With optPBE-vdW, we obtain for triclinic Ba₈Rh₂AsP in P-1 (remark: doubtful: it includes the strain energy of another functional's geometry) an E_mix (ref. Ba₄RhP and Ba₄RhAs, both C2/m) of 0.553 meV per atom.